DFT results

Pd8BiP3 (Cm, monoclinic)
functional: PET-MAD-S 1.6 (machine-learned potential)
mean atomic volume: 16.1 Å³/atom

CaY2Te3 (P-3m1), neutral Y interstitial, 24-atom cell, from the pure elements
functional: LAK
remark: doubtful: it includes the strain energy of another functional's geometry
defect formation energy: 5.14 eV

MgV2O4 (I41/amd, tetragonal), Hf_V, 1/8 substitution
functional: GGA-PBEsol
density of states N(E) averaged over approximately EF ± 0.4 eV: 0.537 states/eV per atom
spin polarization near the Fermi level: -0.43 %
total magnetization of the cell: 1.524 μB
largest local magnetic moment (spin contribution): 1.692 μB

LaYO3 (lanthanum yttrium oxide) (C2/m, monoclinic)
functional: LDA
directionally averaged hole effective mass (harmonic mean): 1.917 m_e

CaAgAuGeS2Se2 (C2, monoclinic)
functional: r²SCAN
directionally averaged hole effective mass (harmonic mean): 0.482 m_e

AsSBr (P21/m, monoclinic), 2D slab, thickness of 3 layers
functional: HISS
calculated Eg^dir: 2.315 eV

As2Se3 (arsenic triselenide) (C2/m, monoclinic), Re_As (6-fold site), 1/12 substitution
functional: r2SCAN+rVV10
total magnetization of the cell: 2 μB

(1 0 0)-oriented Pt5Cu4 surface (I4/mmm, tetragonal), thickness t = 4.0 Å
functional: r²SCAN
mean NN distance: 2.544 Å
film thickness measured between the outermost atomic centers: 2.672 Å
closest atom–atom distance: 2.435 Å

Cr3Se8 (R-3, rhombohedral), Se_Cr⁰, 33-atom host supercell
functional: HSE06
total magnetization of the cell: 20.17 μB
largest local magnetic moment (spin contribution): 3.043 μB

1T-hafnium ditelluride, Sb_Hf, 1/9 substitution
functional: r2SCAN+rVV10
remark: doubtful
substitutional energy: 2.96 eV

TiCuAl2 (Cm, monoclinic), W_Ti, 1/9 substitution
functional: HSE06
density of states N(E) averaged over approximately EF ± 0.4 eV: 0.478 states/eV per atom

Sr3V2O8 (C2), (100) surface, 8.7 Å film
functional: HSE06
calculated Eg^dir: 4.708 eV
measured: bulk Sr3V2O8 (rhombohedral, R-3m): optical gap 3.85 eV (fundamental absorption boundary, optical absorption)